compound  symmetry  functional  result
CsAgF2  Cmcm  r2SCAN shifted to the HSE06 gap  refractive index for 589 nm light polarised parallel to the a-axis 1.67; RI at 589 nm (along b) 1.66; n_c(589 nm) 1.69
LaY5N6  C2/m  r²SCAN  shortest Y–N bond length 2.40 Å; shortest La–N bond length 2.55 Å
La2Ni4ZnSb3  P-4m2  r²SCAN  mean Bader charge on lanthanum atoms 1.53 e; mean Bader charge on nickel atoms -0.43 e; mean Bader charge on zinc atoms 0.01 e; mean Bader charge on antimony atoms -0.45 e
Heusler Ni2TiGa  Fm-3m  r²SCAN  G-modulus 56.2 GPa; elastic modulus (E) 153 GPa; Poisson's ratio 0.36; density ρ 7.87 g/cm3; bulk modulus under hydrostatic loading 185 GPa; Ranganathan–Ostoja-Starzewski anisotropy index 2.8
BaCa3Ge2  Pmc21  r²SCAN  Pugh's ratio B/G 1.79; longitudinal speed of sound 4.07 km/s; transverse sound velocity 2.30 km/s; average acoustic velocity 2.56 km/s; Debye temperature T_D 243 K; minimum lattice thermal conductivity κ_min 0.49 W/m·K
Ag4GeO4  P-1  r²SCAN  electron effective mass m_n* (density of states) 0.44 m_e; effective density of states in the conduction band at 300 K 7.3e+18 cm^-3; gap to the next-higher conduction band 1.64 eV; effective mass of holes 3.4 m_e; valence band DOS mass 5.7 m_e; hole effective density of states (Nv) at 300 K 3.4e+20 cm^-3
RbNa2PSe4  P-421c  r2SCAN+rVV10  mean Bader charge on rubidium atoms 0.78 e; mean Bader charge on sodium atoms 0.86 e; mean Bader charge on phosphorus atoms 0.56 e; mean Bader charge on selenium atoms -0.76 e
La2BiNF  I-4m2  r²SCAN  G-modulus 28.1 GPa; elastic modulus (E) 73.0 GPa; Poisson's ratio 0.30; density ρ 7.19 g/cm3; bulk modulus under hydrostatic loading 59.7 GPa; Ranganathan–Ostoja-Starzewski anisotropy index 0.32
C9H13NO2S  P21  r2SCAN+rVV10  ΔE_f -0.23 eV per atom
ZrPd6Pt2  P42/mnm  r²SCAN  R at λ = 450 nm 55 %; R at λ = 550 nm 57 %; R at λ = 633 nm 59 %; R at λ = 650 nm 60 %
RbNaReBr6  P-31c  r2SCAN+rVV10  Br-site V_zz 34.0 ×10²¹ V/m²; bromine electric field gradient (EFG) asymmetry parameter 0.10; Br quadrupolar coupling magnitude 254 MHz; maximum bromine nuclear quadrupole resonance (NQR) frequency 127 MHz
LiCdPS4  I-4  r²SCAN  avg. Bader vol. (Li) 3.7 Å^3; avg. Bader vol. (Cd) 20.1 Å^3; avg. Bader vol. (P) 10.3 Å^3; avg. Bader vol. (S) 32.2 Å^3
Ag2NiSnF8  P2/m  r2SCAN+U  ΔE_f -2.06 eV per atom
Sr2NiPt3Sn4  P-4m2  r²SCAN  ω_p 4.49 eV; RMS Fermi velocity 6.19 ×10⁵ m/s; λ × ρ_0 15.5 ×10⁻¹⁶ Ω m²; lowest free-carrier plasma energy 3.03 eV; ω_p,max 5.07 eV; ρ_0λ along the best axis 11.8 ×10⁻¹⁶ Ω m²
YScWO6  P-31c  r²SCAN  VB1–VB2 splitting 0.00 eV
Ta2Nb2Mn  I4/mmm  r²SCAN  Ta-site V_zz 2.56 ×10²¹ V/m²; tantalum electric field gradient (EFG) asymmetry parameter 0.00; Ta quadrupolar coupling magnitude 196 MHz; maximum tantalum nuclear quadrupole resonance (NQR) frequency 42.0 MHz; Nb-site V_zz 2.35 ×10²¹ V/m²; niobium electric field gradient (EFG) asymmetry parameter 0.00
AcPtPuO6  P-31c  r²SCAN  hole effective density of states (Nv) at 300 K 7.7e+20 cm^-3; valence-band separation E_v1 − E_v2 within the VBM spin channel 0.00 eV; energy separation between the spin-up and spin-down valence-band maxima 0.24 eV
Nb6FeAl2  P-62m  r²SCAN  Fe-site V_zz 6.50 ×10²¹ V/m²; iron electric field gradient (EFG) asymmetry parameter 0.00; Al-site V_zz 2.17 ×10²¹ V/m²; aluminum electric field gradient (EFG) asymmetry parameter 0.00; Al quadrupolar coupling magnitude 7.70 MHz; maximum aluminum nuclear quadrupole resonance (NQR) frequency 2.31 MHz
Mg14FeSb  P-6m2  r²SCAN  Fe 3d electron count per atom (filled states) 6.7; E_F-referenced center of mass of the occupied Fe 3d partial DOS -2.99 eV; Sb 5s electron count per atom (filled states) 1.9; E_F-referenced center of mass of the occupied Sb 5s partial DOS -9.80 eV; Sb 5p electron count per atom (filled states) 4.7; E_F-referenced center of mass of the occupied Sb 5p partial DOS -3.46 eV
PdCuZn2  P4/mmm  r²SCAN  absorptive part of the interband relative permittivity at 3 eV 8.2; absorptive part of the interband relative permittivity at 5 eV 6.3
LiCaGaP2  C2/m  r²SCAN  electron effective mass 0.37 m_e
Cu2MnSb  P4/mmm  r²SCAN  calculated band gap with SOC 0.00 eV
K2Yb2BiAs  P4mm  r2SCAN+rVV10  cell volume per atom 35.5 Å³/atom
Sc2FeZn3  R-3m  r²SCAN  spectral width of the indefinite-permittivity range 0.00 eV; mean imaginary part of the interband dielectric function from 800 to 2500 nm 34
WNi14Al  P4/mmm  r²SCAN  W-site V_zz -4.18 ×10²¹ V/m²; tungsten electric field gradient (EFG) asymmetry parameter 0.00; Al-site V_zz -0.22 ×10²¹ V/m²; aluminum electric field gradient (EFG) asymmetry parameter 0.00; Al quadrupolar coupling magnitude 0.789 MHz; maximum aluminum nuclear quadrupole resonance (NQR) frequency 0.237 MHz
Hf2TiN2  Pnma  r²SCAN  density of states at the Fermi energy including spin-orbit interaction 0.35 per eV per atom; cohesive energy with SOC 6.87 eV per atom
ZrFe4B  P6/mmm  r²SCAN  normalized volume derivative of the magnetic moment, (V/M)(dM/dV) 1.08; bulk modulus under hydrostatic loading 173 GPa
Ac3Cu2RhO9  C2/m  r2SCAN shifted to the HSE06 gap  real part of the refractive index at 589 nm with the electric field 27° off the a axis 2.26; refractive index (589 nm, 29° from c) 3.11; RI at 589 nm (along b) 3.69
CsK2RhCl6  Pmmn  r2SCAN+rVV10  Cl 3p electron count per atom (filled states) 5.6; mean energy of the filled chlorine 3p states measured from the valence band edge -2.29 eV
TiVS4  C2/m  HSE06  calculated E_gap 0.00 eV
TiWCr4  F-43m  r²SCAN  real part of the dielectric function at 633 nm 11; imaginary dielectric function ε_2(633 nm) 55
CsMnRhCl6  P312  r2SCAN+U+rVV10  Mn local moment 4.49 μB